ordered Mg0.125Zn0.875Se in F-43m, interstitial sodium (Na_i), ordered alloy by DFT (r2SCAN) -> Bader charge of the Na atom in charge state +1 0.82 e
stibnite Sb2S3 in Pnma, interstitial Na by r2SCAN+rVV10 (remark: this charge state isn't settled) -> Bader charge of the Na atom in charge state -1 0.83 e
luzonite Ga3AlAs4 in P-43m, Na on Ga's site, an ordered alloy by DFT (r2SCAN) -> Bader charge of the Na atom in charge state 0 0.79 e, Bader charge of the Na atom in charge state -1 0.79 e, Bader charge of the Na atom in charge state -2 0.78 e